First-principles data

Compound; System; Theory; Remark; log10 of the forward rate constant in s⁻¹ at 200 °C; log10 of the forward rate constant in s⁻¹ at 300 °C; log10 of the forward rate constant in s⁻¹ at 400 °C; log10 of the backward rate constant in site⁻¹ s⁻¹ at 300 °C and unit coverages
elementary step cyclo[CH(O)CHCHCHCHCH]* → cyclo[CCHCHCH(O)CHCH]* + H* on the Ir(100) surface; -; harmonic transition-state theory on RPBE//rev-vdW-DF2; -; 6.6; 7.6; 8.3; 7.3
the reaction Ru(CH3C(O)CHC(CH2)O)(acac)2* → Ru(acac)2* + CH3C(O)CHC(CH2)O* on Al/Ru-terminated RuAl(110); acac: acetylacetonate; harmonic transition-state theory on RPBE//rev-vdW-DF2; "a much lower path may exist; the saddle is mainly another motion than the bond's breaking"; -3.4; -0.6; 1.3; -3.0